{"formula": "orthorhombic intermetallic PtAgCuNi", "sg": "#47", "case": "in the unit cell of PtAgCuAl", "xc": "r2SCAN", "remark": "doubtful: the average over energy may be far from the value at the Fermi level itself, and can even change the other way", "electronic density of states near the Fermi level (within about 0.2 eV) [states/eV per atom]": 0.847}
{"formula": "orthorhombic intermetallic Fe2Co3Ni3", "sg": "#47", "xc": "LDA", "electronic density of states near the Fermi level (within about 0.2 eV) [states/eV per atom]": 0.928, "spin polarisation of the electronic states near the Fermi level [%]": -53.85, "largest single-site spin moment (m_max) [μ_B]": 2.614}
{"formula": "zinc-blende Sn0.5Ge0.5", "xc": "rSCAN", "remark": "doubtful", "electronic density of states near the Fermi level (within about 0.2 eV) [states/eV per atom]": 0.026}
{"formula": "cubic intermetallic ZrCd3", "sg": "#221", "xc": "PBEsol", "electronic density of states near the Fermi level (within about 0.2 eV) [states/eV per atom]": 0.785, "avg. Fermi velocity vF [10⁵ m/s]": 4.018, "G_Hill [GPa]": 36.37, "Young's modulus (Voigt–Reuss–Hill average) [GPa]": 96.31, "c11 [GPa]": 114.5, "c12 [GPa]": 79.48}